1. MoO3 (space group Pc): r2SCAN+rVV10 conduction-band effective mass 1.10 mₑ
2. CaFeRuSi2 (space group I-4m2): r2SCAN meta-GGA interband imaginary permittivity ε″ at 3 eV 12, interband imaginary permittivity ε″ at 5 eV 6.4